Formula & Space group & Case & Theory & Energy relative to the unstrained cell [meV/atom] & Mean in-plane stress, positive in tension [GPa] \\
\hline
Li3 O4 Ta1 & #12 & (001) biaxial strain, ε = +1% & PBEsol & 1.220 & 2.060 \\